Calculated properties

InGaZnO4 (amorphous, low density, 5.24 g/cm³), Ga atom (bonded to 4 O; 3.87 Å from the defect) at an O vacancy holding two H (charge 0; as two H on metals; the missing O was bonded to 2 In and 2 Zn; nearest metals In at 1.9 Å, In at 2.2 Å, Zn at 2.3 Å, Zn at 2.3 Å and Ga at 3.4 Å) by r2SCAN (remark: not checked against measurements; a learned potential made the glass; with the core hole its sign may differ) → Ga 1s binding energy shift without final-state effects, relative to the Ga average in the defect-free film 0.02 eV, initial-state ΔBE(Ga 1s) vs. the same atom without the defect -0.04 eV